DFT results

When cubic Ir7Ti (space group Fm-3m, #225) (biaxially strained by -1% in the (001) plane) is calculated with GFN1-xTB (tight binding), the energy difference ΔE with respect to the unstrained lattice is 3.383 meV per atom and the average of the two in-plane principal stresses (tension taken as positive) is -3.803 GPa.
When 2H-Te2W (uniaxial [0001] strain of +1.6%) is calculated with vdW-DF-cx, the energy difference ΔE with respect to the unstrained lattice is 1.335 meV per atom and the applied uniaxial stress (σ > 0 for tension) is 0.983 GPa.